| Formula | Symmetry | Theory | Cell volume per atom [A^3/atom] |
|---|---|---|---|
| IrPtGe2 | Pmn21 | PET-MAD-S 1.6 (machine-learned potential) | 16.1 |